{"formula": "monoclinic hafnia", "sg": "P2_1/c", "case": "Sc_Hf-Cu_i, spin state with total moment 1 μB for defect charge +1 and 0 μB for defect charge 0", "xc": "DFT (r2SCAN)", "remark": "the host also self-traps holes; such barriers missed their lab check, and real ones can be far lower", "activation barrier for capture of a hole at charge 0, Marcus model [eV]": 0.09}
{"formula": "MgO", "sg": "Fm-3m", "case": "Zr on Mg's site, net spin 0 μB at charge +2 and 1 μB at charge +1", "xc": "DFT (r2SCAN)", "remark": "the carrier changes its orbital on the way; such barriers missed their lab check, and real ones can be far lower", "Marcus-theory energy barrier to electron capture, initial charge +2 [eV]": 0.02, "hole capture barrier Eb (classical, CCD, initial charge state q = +1) [eV]": 1.91, "activation barrier for capture of a hole at charge +1, Marcus model [eV]": 1.73}